Calculated properties

## tetragonal Hf2CoIn (space group P4/mmm), non-spin-polarized
LDA results
DOS within ~0.4 eV of EF: 1.073 states/eV per atom

## tetragonal FeIr4In3 (space group P4/mmm), -2.4% biaxial strain parallel to (001)
HSE06 results
calculated bandgap: 0.00 eV

## orthorhombic Sc6AlGaO2 (space group Fmmm), uniaxial strain ε = -1.5% along [010]
vdW-DF-C09 results
DOS within ~0.2 eV of EF: 0.559 states/eV per atom

## Lu2Pd5B4 (space group Fmmm)
PBEsol results
ΔHf: -0.40 eV per atom

## tetragonal Pd4CuNiIn6 (space group I4/mmm)
HSEsol results
calculated bandgap: 0.00 eV

## alpha-cristobalite GeO2 (space group P41212), +2.4% biaxial strain parallel to (100)
PBEsol results
hole conductivity effective mass (directional harmonic mean): 2.950 m₀
total energy per atom referenced to zero strain: 1.724 meV per atom
half-trace of the in-plane stress tensor (compression negative): 1.087 GPa

## hexagonal Ba2SrI6 (space group P-62m), uniaxial strain ε = +1.6% along [11-20]
AK13 results
calculated bandgap: 4.63 eV

## orthorhombic NbSn2 (space group Fddd), fixed WSn2 cell
HSE06 results
DOS within ~0.4 eV of EF: 0.390 states/eV per atom

## Sr2IrGe (space group R3m)
optB88-vdW results
volume: 32.8 Å^3/atom

## monoclinic HfZrB (space group P21/m), P21/m-type order, 64% pairs of dissimilar atoms
optB88-vdW results
remark: doubtful: it includes the strain energy of another functional's geometry
total energy with respect to the P2/m-ordered phase: 0.924 meV per atom

## Ta4V6GeSi (space group P-3m1)
PET-OMAD-S (machine-learned potential) results
remark: without LO-TO splitting
highest-frequency Γ mode without LO–TO splitting: 424 cm^-1

## tetragonal CdZnGeSe4 (space group I-4), -1.5% biaxial strain parallel to (001)
r2SCAN results
remark: doubtful
hole conductivity effective mass (directional harmonic mean): 0.344 m₀

## In4GaP4Bi (space group R3m), -1% biaxial strain in the (0001) plane
r2SCAN results
DOS within ~0.2 eV of EF: 0.120 states/eV per atom
total energy per atom referenced to zero strain: 2.093 meV per atom
half-trace of the in-plane stress tensor (compression negative): -1.150 GPa

## orthorhombic TiAl2 (space group Cmmm), +0.75% biaxial strain parallel to (100)
optB86b-vdW results
DOS within ~0.2 eV of EF: 0.441 states/eV per atom

## hexagonal NbAu2 (space group P6/mmm), -3% biaxial strain parallel to (11-20)
r2SCAN results
strain component in the direction normal to (11-20): 2.398 %

## MnAgF6 (space group R-3)
r2SCAN results
crystallographic density Dx: 4.579 g/cm3
⟨dNN⟩: 1.864 angstrom

## cubic Ba2PbTiO6 (space group Fm-3m), +2% biaxial strain parallel to (001)
vdW-DF-C09 results
hole conductivity effective mass (directional harmonic mean): 1.259 m₀
total energy per atom referenced to zero strain: 10.06 meV per atom
half-trace of the in-plane stress tensor (compression negative): 5.425 GPa

## rhombohedral SrZrN2 (space group R-3m)
PBEsol results
volume: 14.3 Å^3/atom

## Ba2Au6SiGe (space group P4mm), at 4 GPa
PBEsol results
remark: doubtful: the k-mesh, or the interpolation on it, may be too coarse
DOS within ~0.2 eV of EF: 0.416 states/eV per atom

## tetragonal YHf2N3 (space group I4/mmm)
PET-OMAD-S (machine-learned potential) results
K0: 229 GPa

## tetragonal ordered Hf0.25Zr0.75O2 (space group I-42m), +1.5% biaxial strain parallel to (100)
DD-RSH-CAM results
optical absorption threshold at 10 per micron: 6.942 eV
reflectivity at 589 nm: 12.24 %
refractive index n (λ = 589 nm): 2.076
extinction coefficient κ (λ = 589 nm): 0.000
refractive index n (λ = 193 nm): 2.543
extinction coefficient κ (λ = 193 nm): 0.000

## tetragonal Ag5FCl4 (space group I4/mmm)
HSE06@PBE results
calculated minimum direct band gap: 2.636 eV

## monoclinic Gd2AgPtAl8Ge4 (space group C2/m)
SevenNet-l3i5 (machine-learned potential) results
lowest ω_opt(Γ) (< 0 if imaginary): 41.80 cm^-1

## Cd2Sn3O8 (space group C2/m)
PBEsol results
electron effective mass m*: 0.21 m₀